Computed values

Crystal; Symmetry; Case; experiment; Functional; Remark; Magnetic moment per atom [μ_B/atom]
MgPd3Co2; P-3m1; -; -; LDA (VWN); -; 0.7
antiperovskite tetramanganese nitride; -; under uniaxial strain of +1% in the [001] direction; unstrained Mn4N (Pm-3m): saturation moment per atom 0.24 μB (0 K, magnetization); r2SCAN+rVV10; -; 2.8
rutile VO2; P42/mnm; -; -; PBEsol+SOC; -; 0.3
Co2ZnSn; Fm-3m; (110) plane strained biaxially by +2.4%, remaining dimensions unchanged; -; rMGGAC; doubtful: the run may have ended in a false, metastable or unconverged electronic or spin state; 0.4